We ran r2SCAN+rVV10 on BaLa2PdPt2 (space group #11) and found that its shear modulus is 21 GPa and its Young's modulus is 58 GPa.
We ran r2SCAN+rVV10 on the (001) surface of Cd6Si2As5I5 (space group C2) and found that its surface energy is 0.28 J/m2.
We ran DFT-r2SCAN on Li10Zn21Ga6TeO38 (space group P3) and found that its bulk modulus is 111 GPa.
We ran DFT-r2SCAN on TaMoAu (space group #12) and found that its volume is 16.9 Å³/atom.
When the (01-11) surface of Y4Cu2Te3 (space group P-3m1) is calculated with DFT-r2SCAN, the surface energy is 0.83 J/m2.
When PdSnTe3 (space group #166) is calculated with r2SCAN+rVV10, the exfoliation energy is 33.0 meV/Å² and the exfoliation energy without the dispersion term is 14.7 meV/Å².
When Nd2Re3B6(010) (space group #15) is calculated with DFT-r2SCAN, the surface energy is 2.01 J/m2.
When ZnGa2GeAs4 (space group #121) is calculated with r2SCAN+rVV10, the shear modulus is 46 GPa and the Young's modulus is 114 GPa.